First-principles data

compound  symmetry  case  functional  remark  distance between the Ta-Al neighbours that the load stretches most (at 21% shear strain) [Å]  distance between the Ta-Al neighbours that the load stretches most (at 24.5% shear strain) [Å]
TaAl$_3$  I4/mmm  D0₂₂-type, [1$\bar{1}$1] shear on (110), only the resolved shear stress nonzero  r2SCAN  past the first instability in r2SCAN  3.235  3.316